Calculated properties

Formula & Space group & System & expt. & Theory & Remark & IP [eV] \\
\hline
Sn3ZnO4 & Pmm2 & sheet, 1 layer & - & HSE06@PBE & doubtful & 5.6 \\
Al4InGaTe3Se3 & - & sheet & - & PBEsol & - & 5.6 \\
CuPt-ordered Ga2PAs & R3m & (11-20) slab, thickness t = 6.0 Å & - & PBE & - & 5.2 \\
Cu2InAlO4 & C2/m & (010) slab, thickness t = 7.7 Å & - & WC & - & 4.8 \\
Ga2TeSe & R3m & 2D form, N = 2 layers & - & r²SCAN+D3(BJ) & doubtful & 5.0 \\
InGa2Al2Sb5 & R3m & (11-20) slab, thickness t = 4.4 Å & - & PBEsol & - & 5.0 \\
GaSe (gallium monoselenide) & - & neutral gallium antisite on the selenium site (Ga_Se) in a sheet, periodic cell with 32 atoms & - & LDA & doubtful & 4.8 \\
antifluorite K2O & Fm-3m & (110) surface, 6.7 Å film & - & r²SCAN & - & 2.6 \\
Li2MgZrO4 & I-4m2 & (100) slab, thickness t = 10.5 Å & - & r²SCAN & - & 5.4 \\
GeSi2N4 & P2_1/m & (010) slab, thickness t = 5.9 Å & - & PBEsol & - & 6.2 \\
HfO2 (hafnium(IV) oxide) & P4_2/nmc & (100) slab, thickness t = 3.6 Å & - & PBEsol & - & 6.1 \\
hexagonal gallium monophosphide & - & (11-20) slab, thickness t = 9.6 Å & GaP (F-43m): ionisation energy 6.01 eV & PBEsol & - & 5.5 \\
CdI2-type hafnium(IV) selenide & - & 2D form, thickness 1 layer & - & LDA & - & 5.6 \\
GaAl4P5 & I-4 & (100) surface, 8.6 Å film & - & HSE06@PBE & - & 6.0 \\
WMoTe4 & Pmmn & 2D form, N = 4 layers & - & rVV10 & - & 4.8 \\
cubic boron monoarsenide & F-43m & (110) slab, thickness t = 6.8 Å & - & PBE & - & 5.2 \\
Sn3S5Se & R3 & 2D form, N = 3 layers & - & PBE+D3(BJ) & doubtful & 6.6 \\
wurtzite indium monoantimonide & - & (11-20) slab, thickness t = 6.9 Å & InSb (F-43m): ionisation energy 4.77 eV & r²SCAN & - & 5.1 \\
InS (indium(II) sulfide) & R3m & 2D form, thickness 1 layer & - & revPBE+D3(BJ) & - & 6.5 \\
MgZn3O4 & Amm2 & (010) slab, thickness t = 11.9 Å & - & HSE06@PBE & doubtful: the k-points may have missed a band edge, or a crossing of bands & 6.3 \\
Bi2Te3 & R-3m & sheet, 1 layer & Bi2Te3 (R-3m): ionisation energy 5.3 eV (photoemission threshold) & LDA & - & 5.6 \\
rutile tin(IV) oxide & - & (001) slab, thickness t = 4.8 Å & SnO2 (P42/mnm): ionisation energy 8.6 eV & PBE0@PBE & - & 8.0 \\
Cs2YAgF6 & Fm-3m & (110) surface, 13.3 Å film & - & r²SCAN & - & 6.0 \\
wurtzite SiGe & P63mc & (10-10) surface, 6.8 Å film, hydrogen-capped & - & PBEsol & - & 4.5 \\